DFT results

GGA-PBEsol run on rhombohedral BaRa₂Al₃Si₃H₃ (R3) finished: onset of strong absorption (10 per μm) = 1.268 eV, reflectance at 589 nm = 50.23 %, refractive index at 589 nm = 4.877, extinction coefficient at 589 nm = 2.158, refractive index at 193 nm = 1.147, extinction coefficient at 193 nm = 1.884
r2SCAN+rVV10 run on tetragonal InGaAl₂P₄ (I4̄2m), (100) surface plane, 13.9 Å film finished: calculated smallest direct gap = 1.510 eV
LDA run on Ti2MoCu (P4/mmm), (110) surface, 4.5 Å film (remark: doubtful: it includes the strain energy of another functional's geometry) finished: surface energy = 2.4 J/m2
HSE run on orthorhombic YZr₅In₆ (Immm), (001) surface plane, 6.7 Å film finished: work function = 3.9 eV
HISS run on monoclinic Sr₂ScZrO₆ (P2₁/c), (010) surface plane, 11.6 Å film (remark: doubtful: it includes the strain energy of another functional's geometry) finished: surface energy = 1.1 J/m2
GGA-PBEsol run on monoclinic MgCdZnSe₃ (Cm), neutral Mg vacancy (V(Mg)), 36-atom cell (remark: doubtful: the moment doesn't fit the electron count, so bands are partly filled on this k-mesh) finished: net spin moment of the cell = 1.16 μB, largest spin moment on one atom = 0.152 μB
r2SCAN+rVV10 run on monoclinic Ga₆AlP₃As₄ (Cm), substitutional Cd impurity at the Ga site (Cd(Ga)) (site 3 of 6), 1 in 18 finished: substitution energy = 1.4 eV
GGA-PBEsol run on cubic IrCoGe₂ (Fm3̄m), (110) surface plane, 6.3 Å film finished: magnetic moment = 0.1 μB/atom